Calculated properties

crystal, symmetry, system, theory, work function [eV]
LiYbCu2P2, P-3m1, "(01-11) surface, ending in half a plane of Li over Cu", DFT-r2SCAN, 3.62